First-principles data

| Crystal | Symmetry | System | Method | Result |
|---|---|---|---|---|
| AuO | C2/c | (100) slab, terminated by a half-occupied layer of Au over O | r2SCAN | outward displacement of the outermost Au atoms relative to the slab centre -0.61 Å |
| Mg₃TeO₆ | R-3 | Mg-site vacancy | r2SCAN with HSE06 band edges | (2-/-) defect level above the top of the valence band 2.47 eV; (2-/-) defect level below the bottom of the conduction band 2.63 eV |